DFT results

| formula | space group | case | functional | remark | result |
|---|---|---|---|---|---|
| Si | Fd-3m | ordered substitutional alloy with O occupying 1/16 of the Si sites, Si15O, Imm2, net charge 0, shear plane (111), shear direction [11-2], other σ_ij = 0 | DFT (PBEsol) | the cell distorts with no load, and only one orientation of that was followed | shear stress (true) at 1.4% applied shear strain 0.56 GPa; shear stress (true) at 3.5% applied shear strain 1.34 GPa; shear stress (true) at 7% applied shear strain 2.54 GPa; shear stress (true) at 10.5% applied shear strain 3.58 GPa; shear stress (true) at 14% applied shear strain 4.39 GPa; shear stress (true) at 17.5% applied shear strain 4.98 GPa |
| InGaZnO4 with an amorphous structure | - | reaction Ga-O + H2 → Ga-H + H-O of one molecule with one Ga-O bond, single reaction site chosen for low E_product, 1.84 Å bond, first shell of attacked Ga: 4 O, of leaving O: 2 Ga and 1 Zn, θ at O = 89° and 96° relative to the bond | r2SCAN+rVV10 | not checked against measurements; a learned potential made the glass; the search is unsure in glasses with a metal | reactant complex energy with respect to the isolated molecule and the empty glass 0.91 eV |
| dried non-crystalline SiO2 with strained, surface-exposed Si and free OH at an areal density of 1.4 nm⁻² | - | surface O atom (bonded to H and Si; donating an H bond to S; 1.3 Å below the adsorbate-free surface's top heavy atom) beside reacted EtSH (split into C2H5S (on Si) and H (on O)), adsorbed at an areal density of 0.69/nm² | HSE06 ΔSCF on r2SCAN+rVV10 geometries | its lab check passed, but had no case like this; one small patch, and a learned potential made the glass; the surface is metastable, as it has a lower form; other products may be lower | oxygen 1s ionisation energy referred to the adsorbate-free surface's vacuum level after calibration against a single measured line 537.61 eV; O 1s core-level shift with respect to the substrate line -0.55 eV |
| amorphous In-Zn-O with In:Zn = 1:1 | - | O atom (neighbours Zn at 1.96 Å (which has 4 O), In at 2.07 Å (5 O), In at 2.12 Å (5 O); 2.57 Å from the defect) at interstitial H (charge -1; as H on metal; nearest metals Zn at 1.7 Å, In at 1.8 Å, Zn at 2.7 Å, Zn at 2.8 Å and Zn at 2.8 Å) | r2SCAN ΔSCF | not checked against measurements; a learned potential made the glass; usually not the lowest form at this charge; without the cell's charged background, about 0.2 eV higher per unit of positive charge | O 1s core-level binding energy shift relative to the O average in the defect-free film -0.20 eV |
| amorphous carbon-doped silicon oxide (SiCOH) with a methyl/Si molar ratio of two thirds (represented by Si27C18O45H54) | - | one H2O molecule, in the limiting constriction of one cell, whose centre lies 2.37 Å from the nearest atom of the undistorted network, shortest contact 2.08 Å for H···H | rev-vdW-DF2 on r2SCAN+rVV10 geometries | not checked against measurements; the glass is a bond-switching model; a lower path may be missing | overall permeation barrier along the optimal minimum-energy path (MEP) through the glass, referenced to the isolated gas species -0.15 eV; activation energy for diffusion, from the most stable site to the top of the easiest path through the glass 0.36 eV |
| Zr–O bond cleavage by HCl in the zirconium silicate cluster model Zr(OH)3-OSi(OH)3 in aqueous solution | - | with 3 extra waters treated explicitly, 1 mol L⁻¹ preassembled etchant, metal first coordinates the incoming group | ωB97M-V/C-PCM//B3LYP-D4 | this method missed its lab check; the change with temperature is unreliable; the vibrations don't confirm a saddle; the metal has fewer neighbors than in many solids, so may react far more easily than its film; the metal may hold too few waters; ωB97M-V's barriers on metals are below measured ones; forms with a further bridge, which can be much lower, were left out | log10 of the pseudo-first-order Eyring rate constant per bond in s⁻¹ at 80 °C and 1 mol/L preassociated etchant 0.2 |
| polar Pca2_1 ZrO2(001) slab between the (111) faces of two aluminum electrodes shorted together | - | 8 cation planes thick, fcc Al strained to fit the film, abrupt single-domain model, polarization counted from cubic fluorite, planes counted from the interface that the polarization points away from | r2SCAN+rVV10 | not checked against measurements; the electrode is strained by up to 6.5% | DOS at the Fermi level in cation layer 7 0.011 per eV per cation; DOS at the Fermi level in cation layer 8 0.24 per eV per cation |
| an adlayer of atomic C on Si-terminated tetragonal WSi2(112) | - | 1.24 nm² cell | r2SCAN+rVV10//rev-vdW-DF2 | not checked against measurements; the surface itself rearranges | average formation energy per adsorbate with respect to CH4 and H2 gases, 2.4 adsorbates/nm² 2.32 eV; average formation energy per adsorbate with respect to CH4 and H2 gases, 8.0 adsorbates/nm² 2.34 eV; average formation energy per adsorbate with respect to CH4 and H2 gases, 8.8 adsorbates/nm² 2.40 eV; average formation energy per adsorbate with respect to CH4 and H2 gases, 9.6 adsorbates/nm² 2.63 eV |
| β-Si3N4 | - | Pt in an interstitial position (Pt_i), charge -1, spin 1/2, about C3h symmetry, nucleus: Si with 4 N at 1.73 to 1.74 Å, 6.06 Å from the atom with the most spin, mean of 6 alike | r2SCAN on HSE06 geometries | this charge is never the stable one; the isotropic part lacks core polarization | ²⁹Si a_iso -1.52 MHz; ²⁹Si anisotropic hyperfine parameter b (with A∥ = a + 2b) -0.05 MHz |
| w-ZnO:Mg with Mg at 58.3% of cation sites | - | fully relaxed, single Mg28Zn20O48 SQS | r2SCAN+rVV10 | - | average volume per cation 23.43 Å3; lattice parameter ratio c/a 1.574; average internal structural parameter u 0.3867 |
| 4H-SiC | P63mc | Co on Si's site, on the hexagonal site of Si, net spin 3 μB at charge 0 and 4 μB at charge -1, in a metastable form at charge 0 | HISS | the spin is unsure; this method missed its lab check | (0/−) acceptor level above the valence band 0.99 eV; (0/−) acceptor level below the conduction band 2.69 eV |
| amorphous indium gallium zinc oxide with an atomic ratio of In:Ga:Zn = 10:1:1 | - | In atom (bonded to 6 O; 3.76 Å from the defect) at interstitial H (charge -1; as H on metal; nearest metals In at 1.9 Å, In at 2.2 Å, In at 2.5 Å, In at 3.4 Å and In at 3.6 Å) | DFT (r2SCAN) | not checked against measurements; a learned potential made the glass; usually not the lowest form at this charge; includes a lasting rearrangement of the glass; without the cell's charged background, about 0.2 eV higher per unit of positive charge; with the core hole its sign may differ | In 1s binding energy shift without final-state effects, relative to the In average in the defect-free film -0.08 eV; initial-state ΔBE(In 1s) vs. the same atom without the defect 0.10 eV |